Simulation summary

tetragonal HgGa2SiAs4 in I-4 by DFT-HSE06 => computed band gap E_g 0.69 eV
GaCr5Se8 in C2/m by DFT-HSE06 => computed band gap E_g 0.83 eV
trigonal Ge3TeSe2 in P3m1 by DFT-HSE06 => computed band gap E_g 0.69 eV
triclinic B4O3N2 in P1 by DFT-HSE06 => computed band gap E_g 6.17 eV